{"compound": "monoclinic YScTa2O8", "space_group": "P2, monoclinic", "method": "SevenNet-0 (machine-learned potential)", "compression modulus [GPa]": 144}
{"compound": "B4N3P", "space_group": "P3m1", "system": "(11-20) surface, 5.4 Å film", "method": "LDA", "ionization energy [eV]": 5.24}
{"compound": "BaSeO3", "space_group": "P21/m", "system": "(010) surface, 11.3 Å film", "method": "PET-OMAD-S (machine-learned potential)", "surface energy γ [J/m2]": 0.47}
{"compound": "CoNiCu", "space_group": "Imm2", "system": "(010) surface, 5.3 Å film", "method": "PET-OMat-S (machine-learned potential)", "surface energy γ [J/m2]": 2.19}
{"compound": "SnSiC2", "space_group": "P3m1", "system": "neutral C vacancy (site 4 of 6), 36-atom cell", "method": "PBE", "total spin moment per cell [μ_B]": 0.074, "maximum local spin moment [μ_B]": 0.005}
{"compound": "triclinic ordered Sn0.5Si0.5S0.25Se1.75", "space_group": "P1, triclinic", "method": "r2SCAN", "mean interatomic distance between silicon and its 4 nearest neighbouring atoms [Å]": 2.259}
{"compound": "tetragonal Zr3GeO8", "space_group": "I-42m, tetragonal", "system": "substitutional In impurity at the Zr site (8-fold site), sublattice concentration 1/6", "method": "r2SCAN", "remark": "doubtful", "total spin moment per cell [μ_B]": 0.999}
{"compound": "FePt4Ni3", "space_group": "P-4m2", "method": "LDA", "net magnetic moment μ [μB per atom]": 0.72}
{"compound": "ordered Zr0.5Ti0.5Te2", "system": "freestanding sheet", "method": "LDA", "DOS near EF (about ±0.4 eV) [states/eV per atom]": 0.420}
{"compound": "monoclinic ordered Hf0.25Zr0.5Ti0.25O2", "space_group": "P2, monoclinic", "system": "substitutional F impurity at the O site (site 2 of 4), sublattice concentration 1/32", "method": "PBEsol", "substitutional energy [eV]": 0.44}
{"compound": "orthorhombic W2TaMo", "space_group": "Ama2, orthorhombic", "method": "MS2", "DOS near EF (about ±0.4 eV) [states/eV per atom]": 0.694}
{"compound": "3C-SiC", "system": "substitutional B impurity at the C site, sublattice concentration 1/27", "method": "r2SCAN", "substitutional energy [eV]": 2.64}